cubic cadmium monosulfide (space group F$\bar{4}$3m), Ir on the Cd site (IrCd) by r²SCAN -> Bader charge on Ir for defect charge state q = +3 0.68 e, Bader charge on Ir for defect charge state q = +2 0.64 e, Bader charge on Ir for defect charge state q = 0 0.49 e